| formula | space group | method | result |
|---|---|---|---|
| chromium vanadium nitride Cr₂V₄N₇ | P6̄m2, hexagonal | DFT-r2SCAN | mean atomic volume 8.3 Å³/atom |
| RaIrGa4 | Pmma | DFT-r2SCAN | mean atomic volume 22.2 Å³/atom |
| Mo3Ga2Ge4 | Fdd2 | r2SCAN+rVV10 | mean atomic volume 15.0 Å³/atom |
| CoZr₄(AsO₄)₆ | Pc, monoclinic | r2SCAN+U | ρ 3.82 g/cm^3; energy above the convex hull of competing phases 13 meV per atom |